Formula & Symmetry & Case & Theory & Remark & Result \\
\hline
reaction Ti(N(CH3)2)2Cl2* → Ti(CH3NCH2)(N(CH3)2)Cl2* + H* on Al-terminated Al3Ti(110) & - & - & rev-vdW-DF2 & this method puts whole depositions too far uphill & Δ$_{r}$E for separately adsorbed species 0.49 eV \\
gas-phase reaction SnCl3(NHMe) → SnHCl3 + HN=CH2 & - & - & transition-state theory on r²SCAN-D4//PBE0-D3(BJ) & not checked against measurements & log10 of the HPL rate constant k∞ in s⁻¹ at 200 °C -13.6; log10 of the HPL rate constant k∞ in s⁻¹ at 300 °C -9.0; log10 of the HPL rate constant k∞ in s⁻¹ at 400 °C -5.7 \\
Mo(110) (clean surface) & - & reaction MoCp2H2 → C10H11Mo* + H* (by C-H scission; MoCp2H2 = bis(cyclopentadienyl)dihydridomolybdenum) at a full inhibitor layer of acetic acid (bound by AcOH → C2H3O* + O* + ½ H2; 3.9 per nm²), less one molecule per cell,, 1.54 nm² supercell, gas pressure 10 Pa & transition-state theory on rev-vdW-DF2//r²SCAN+rVV10 & not checked against measurements; a spectator ligand has slipped on or left its metal; no path to this product was searched; the inhibitors move aside, over an unknown barrier; with estimated vibrations & log10 of the net rate per site in s⁻¹ at 150 °C, for this reaction in the absence of competing ones -5.1; log10 of the net rate per site in s⁻¹ at 250 °C, for this reaction in the absence of competing ones -4.3; log10 of the net rate per site in s⁻¹ at 350 °C, for this reaction in the absence of competing ones -3.7 \\
aluminum nitride (AlN) & - & N$_{\mathrm{Al}}$, charge -1, spin 1/2, about Cs symmetry, nucleus: N with 1 N at 1.45 Å and 3 Al at 1.92 to 2.06 Å, 1.45 Å from the atom with the most spin, mean of 2 alike & HSE06 & - & ¹⁴N Fermi contact hyperfine constant 1.37 MHz; dipolar hyperfine coupling T of ¹⁴N (A∥ = A$_{iso}$ + 2T) 5.96 MHz; ¹⁴N quadrupole coupling constant e²qQ/h 4.54 MHz; electric field gradient asymmetry parameter 0.23; spin-up minus spin-down electron count in the atom's Voronoi cell 0.105 electrons; net s-electron spin within the atom's projector augmented-wave sphere 0.001 electrons \\
amorphous InGaZnO4 (cooled at 3 K/ps) & - & O atom (bonded to 2 In and 1 Ga at 1.86 to 2.17 Å), defect-free, quenched sample 8 & r2SCAN & such values missed their lab check; a learned potential made the glass & electric quadrupole coupling constant C_Q of the O-17 nucleus 5.45 MHz; quadrupolar asymmetry parameter η$_{Q}$ 0.07 \\
Cl/Ge(111) & - & reaction GeH4(g) + Cl* → H* + GeH3Cl(g) (exchange with a surface group; the two bonds swap partners) at a surface Ge atom, surface cell area 1.25 nm² & r²SCAN+rVV10 & not checked against measurements & activation energy from the adsorbed state 1.79 eV; transition-state energy relative to the separated reactants 1.65 eV; E$_{a}$,rev (from adsorbed products) 1.89 eV; E$_{a}$,overall incl. desorption (largest energy increase from any state to a later one) 1.79 eV \\
wurtzite GaN & P63mc & As on Ga's site, charge +2, no free-carrier scattering, 1e20 defects/cm³ & HSE06 (partly with r²SCAN force constants) + T-matrix and Boltzmann transport & the same calculation in r2SCAN missed its lab check on dopants that give free carriers & average defect scattering rate of 1 THz phonons from mass contrast alone 0.00024 ns⁻¹; average defect scattering rate of 1.5 THz phonons from mass contrast alone 0.0013 ns⁻¹; average defect scattering rate of 2 THz phonons from mass contrast alone 0.0044 ns⁻¹; average defect scattering rate of 3 THz phonons from mass contrast alone 0.029 ns⁻¹; average defect scattering rate of 4 THz phonons from mass contrast alone 0.17 ns⁻¹; average defect scattering rate of 6 THz phonons from mass contrast alone 0.74 ns⁻¹ \\
bare Ru(0001) slab & - & Mo atom (bonded to 5 Cl, and to 3 Ru of the surface) of intact adsorbed MoCl5, surface coverage 0.99 nm⁻² & r²SCAN ΔSCF on r²SCAN+rVV10 geometries & not checked against measurements; about the mean of a spin-split line; less sure for a transition metal in a compound & Mo 3d5/2 core-level shift vs. Mo bonded to 6 C in gaseous molybdenum hexacarbonyl (adsorbate-free surface work function added) -1.30 eV; initial-state part of the Mo 3d5/2 shift (relative to Mo bonded to 6 C in gaseous hexacarbonylmolybdenum, after adding the adsorbate-free surface's work function) 1.81 eV; final-state (screening) part of the Mo 3d5/2 shift (relative to Mo bonded to 6 C in gaseous hexacarbonylmolybdenum, after adding the adsorbate-free surface's work function) -3.11 eV \\
methylated amorphous SiO$_{2}$ with 2.8 Si-CH$_{3}$/nm² and 1.4 OH/nm² (model of SiOCH) & - & bis(ethylcyclopentadienyl)ruthenium adsorbed on a full inhibitor layer of butylphosphonic acid (bound by BuPO3H2 + OH* → PC4H10O3* + H2O; 0.7 per nm²), 1.45 nm² surface unit cell & transition-state theory on HSE06-D3(BJ)//r²SCAN+rVV10 & not checked against measurements; one patch of a glass that a learned potential made; the slab may have a lower form; with estimated vibrations & Arrhenius activation energy for molecular desorption (250 °C) 0.90 eV; log10(k$_{des}$/s⁻¹) for molecular desorption at 150 °C 7.5; log10(k$_{des}$/s⁻¹) for molecular desorption at 250 °C 9.6; log10(k$_{des}$/s⁻¹) for molecular desorption at 350 °C 11.0 \\
vacancy-compensated Mg-doped ZrO$_{2}$ (monoclinic, P21/c) with 9.38% Mg on cation sites and 4.69% vacancies on O sites & - & cell and ions relaxed to zero stress, single Zr$_{29}$Mg$_{3}$O$_{61}$ SQS cell & r²SCAN+rVV10 & not checked against measurements; a more distorted form of the stress-free polar phase is lower & total energy relative to the ferroelectric orthorhombic phase (Pca21) -27.1 meV per formula unit \\
fluorite-type cobalt disilicide & - & Si$_{\mathrm{Co}}$ & r2SCAN & not checked against measurements & principal value of the isotropic elastic dipole tensor, P (positive = expansive) 9.0 eV \\
a shorted capacitor of tetragonal (P4mm) KNbO3 (001) between MoO2-ended SrMoO3(001) electrodes & - & 17 cation planes thick, ending in KO, cubic perovskite SrMoO3 strained to fit the film, abrupt single-domain model, at the interface that the polarization points away from & r²SCAN+rVV10 & not checked against measurements & interface distance d from the film's terminal cations to the electrode's first atomic layer 2.06 Å; out-of-plane buckling of the electrode's atomic layer adjacent to the film 0.13 Å; σ$_{Bader}$ (electrode half next to the interface) 1.31 e/nm²; average atoms-in-molecules (AIM) charge q(O) of the film's outermost oxygen -1.09 e; maximum height of the film's O atoms above its outermost cation plane 0.10 Å \\
the aqueous conversion of [MoF3(OH)(H2O)2] (distorted octahedral, triplet) to [MoF3(OH)(H2O)2] (octahedral, singlet) & - & - & ωB97M-V/SMD//B3LYP-D4 with no outer waters & not checked against measurements & standard free energy change ΔG° at 25 °C 73.2 kJ mol⁻¹ \\
4H-silicon carbide & - & nearest-neighbor V$_{\mathrm{C}}$–B$_{\mathrm{C}}$ pair, ground-state structure at each charge state q & HSE06 & not checked against measurements & (0/−1) CTL above the VBM 2.01 eV; d(E$_{T}$ − E$_{V}$)/dp, 0/-1 level -4 meV/GPa; pressure dependence of the (0/-1) level depth below E$_{C}$, d(E$_{C}$ − E$_{T}$)/dP 7 meV/GPa \\
the reaction H2O* → OH* + H* on Mo/Si-terminated tetragonal MoSi2(110) & - & - & rev-vdW-DF2 & this method missed its lab check & E$_{TS}$ − E$_{IS}$, with the adsorbed reactant as initial state 0.98 eV; apparent activation barrier, referenced to the gas-phase reactant 0.27 eV \\
HfCp(NMe2)3 adsorbed on Si(100)-(2×1), with one OH and one H on each dimer, and every OH on the same side of the row & - & adsorbed without dissociation, 0.85/nm² & r²SCAN+rVV10 & - & E$_{def}$(surface) 0.32 eV; adsorbate contribution to the deformation energy 0.17 eV; interaction energy of the deformed adsorbate and surface -1.46 eV; E$_{ads}$,nl (nonlocal dispersion part of the adsorption energy) -0.61 eV \\
gallium arsenide (GaAs) & - & O$_{\mathrm{i}}$, charge 0, atom: O with 1 As at 1.76 Å and 1 Ga at 1.83 Å, part of the defect & r²SCAN ΔSCF & such values missed their lab check; one k-point can split like atoms by about 0.3 eV & O 1s core-level binding energy shift relative to substitutional O on the As site in charge state +1 -1.02 eV; initial-state O 1s binding-energy shift with respect to the O_As defect with charge +1 -1.49 eV; final-state contribution to the O 1s core-level shift relative to O on the As site in charge state +1 0.47 eV \\
non-crystalline In–Ga–Zn oxide with [In]:[Ga]:[Zn] = 1:1:2 & - & O atom (bonded to 2 In, 1 Ga and 1 Zn at 1.81 to 2.35 Å), quenched, defect-free, sample ID 4 & r²SCAN with semicore states & such values missed their lab check; a learned potential made the glass & electric quadrupole coupling constant C_Q of the O-17 nucleus -3.67 MHz \\
single Ir adatom at an A-type step on Ir(111) with Ge in every other edge site & - & - & PBEsol & the adatom is metastable, as it's lower once it enters or rearranges the surface; the added element's arrangement is assumed & adatom energy at the step bottom relative to the terrace -1.561 eV \\
amorphous HfO2 with 6.7 OH per nm² & - & reaction Hf(NMe2)4 → HfC8H24N4(H)* (in which the surface's O-H bond parts, with what it took from the surface in brackets; Hf(NMe2)4 = tetrakis(dimethylamido)hafnium) at a full inhibitor layer of methoxytrimethylsilane (bound by SiMe3(OMe) + H* → SiC3H9* + CH4O; 2.5 per nm²), less one molecule per cell,, 1.19 nm² cell, gas at 10 Pa & transition-state theory on HSE06-D3(BJ)//r²SCAN+rVV10 & not checked against measurements; from a constrained structure, not a true saddle; one patch of a glass that a learned potential made; with estimated vibrations & log10 of the rate constant from the adsorbed state in s⁻¹ at 250 °C 6.0 \\
tantalum nitride (TaN) & P$\bar{6}$m2, no. 187 & random distribution of H on the N sublattice, N-site fraction 12%, overall site fraction 5.9/100, no phonons, direction-averaged & PBEsol + Kubo-Greenwood & not checked against measurements; over 15% unsure, as the sampled cells differ; unreliable and perhaps mostly an artifact, as the method gives even the perfect crystal a sizable resistivity; the host has few or slow carriers, so it may be off severalfold & residual resistivity ρ$_{0}$ 634 μΩ·cm; specific residual resistivity of the defects ρ$_{0}$/c 110 μΩ cm per % of sites \\
amorphous Al$_{2}$O$_{3}$ surface bearing 7.2 OH groups per nm² & - & reaction O-H* + MoF6 → O-MoF5* + HF at a full inhibitor layer of ethanol (bound by EtOH + OH* → C2H5O* + H2O; 5.4 per nm²), less one molecule per cell,, 1.11 nm² supercell, gas pressure 10 Pa & transition-state theory on rev-vdW-DF2//r²SCAN+rVV10 & not checked against measurements; one patch of a glass that a learned potential made; the slab has a lower form; with estimated vibrations & log10 of the rate constant from the adsorbed state in s⁻¹ at 400 °C 3.0 \\
(0001) face of beta-Si$_{3}$N$_{4}$ bearing 6.0 NH$_{2}$ and 6.0 NH species per square nanometre & - & surface Si atom (bonded to 3 N, and to N of the adsorbate; 1.4 Å below the adsorbate-free surface's top heavy atom) beside reacted NH (turned into H3N2 (with NH2 from the slab, on Si)), surface coverage 0.67 nm⁻² & r²SCAN on r²SCAN+rVV10 geometries & other products may be lower & ground-state Bader charge of Si 3.08 e; net Bader charge of the core-ionized silicon atom, core-hole charge included 3.07 e \\
amorphous Cu$_{80}$O$_{20}$ (a-Cu$_{80}$O$_{20}$) & - & melt-and-quench method & PBEsol & a learned potential made the glass & shortest O–O distance 2.70 Å; minimum O–Cu pair distance r$_{min}$ 1.80 Å; shortest Cu–Cu distance 2.31 Å \\